amorphous SiO2 film on amorphous InGaZnO4, Zn atom (bonded to 4 O at 1.93 to 2.18 Å; 5.1 Å from the defect's centre; 2.1 Å into the amorphous SiO2 from the interface) at an O vacancy with added H (charge +3; 3.0 Å into the amorphous InGaZnO4 from the interface) in a stack / r2SCAN ΔSCF on HSE06 geometries (remark: atoms' shifts narrowly missed their lab check; one small model of the interface; includes a wider rearrangement of the stack; an unsure alignment; atoms move off their sites; the passivant doesn't stay bonded at the defect; a final state kept from drawing electrons into an empty level; includes this model's interface dipole) / Zn 2p core-level shift with respect to the mean binding energy in the interior of a-InGaZnO4 without the defect: 2.56 eV